Calculated properties

crystal & symmetry & system & functional & remark & result \\
\hline
AlAu₃Hf₄N₂ & #164 & (0001)-oriented surface & r2SCAN & on (0001), O next to Al, H to Au & r²SCAN barrier height ΔE‡ for dissociating adsorbed H₂O 0.34 eV; energy of the H₂O dissociation transition state with the r2SCAN functional -0.39 eV; final-state energy for H₂O dissociation onto adjacent sites (r2SCAN) -1.24 eV \\
Hg₆N₈Zr₁₃ & #164 & (0001)-oriented surface & r2SCAN & on (0001), nearest to Hg & r²SCAN barrier height ΔE‡ for dissociating adsorbed H₂O 1.37 eV; energy barrier for dissociating gaseous H₂O on the surface (r²SCAN) 1.10 eV; energy of the H₂O dissociation transition state with the r2SCAN functional 1.10 eV \\
O₁₀RhSn₂Sr₄ & #14 & (100)-oriented surface & r2SCAN & on (100), O next to Sr, H to O and Sr & r²SCAN barrier height ΔE‡ for dissociating adsorbed H₂O 0.05 eV \\
V₅S₈ (pentavanadium octasulfide) & #12 & (201̄)-oriented surface & r2SCAN & on (20−1), O next to V, H to S & r²SCAN barrier height ΔE‡ for dissociating adsorbed H₂O 1.13 eV; energy barrier for dissociating gaseous H₂O on the surface (r²SCAN) 0.40 eV; final-state energy for H₂O dissociation onto adjacent sites (r2SCAN) -0.04 eV; energy of the H₂O dissociation transition state with the r2SCAN functional 0.4 eV \\
Ba₃O₉RuSn₂ & #123 & (001)-oriented surface & r2SCAN & on the SnO2 side of (001), O next to Sn, H to O and Sn & r²SCAN barrier height ΔE‡ for dissociating adsorbed H₂O 0.06 eV; energy of the H₂O dissociation transition state with the r2SCAN functional -0.78 eV \\
NNi₃Pt & #221 & (111)-oriented surface & r2SCAN & on (111), nearest to Ni & r²SCAN barrier height ΔE‡ for dissociating adsorbed H₂O 0.56 eV; energy of the H₂O dissociation transition state with the r2SCAN functional -0.03 eV \\
Mo₇Nb & #123 & (100)-oriented surface & r2SCAN & on the NbMo3 side of (100), O next to Mo and Nb, H to Mo & r²SCAN barrier height ΔE‡ for dissociating adsorbed H₂O 0.44 eV; energy of the H₂O dissociation transition state with the r2SCAN functional -0.39 eV \\
ReB2-type ruthenium diboride & #194 & (101̄0)-oriented surface & r2SCAN & on (10−10), O next to B, H to Ru & r²SCAN barrier height ΔE‡ for dissociating adsorbed H₂O 0.36 eV; energy of the H₂O dissociation transition state with the r2SCAN functional -0.29 eV; final-state energy for H₂O dissociation onto adjacent sites (r2SCAN) -1.57 eV \\
Ta6Au2C3 & R-3m & (0001) surface & r2SCAN & on (0001), next to Au & r²SCAN barrier height ΔE‡ for dissociating adsorbed H₂O 1.39 eV; energy barrier for dissociating gaseous H₂O on the surface (r²SCAN) 1.09 eV; final-state energy for H₂O dissociation onto adjacent sites (r2SCAN) 0.52 eV; energy of the H₂O dissociation transition state with the r2SCAN functional 1.09 eV \\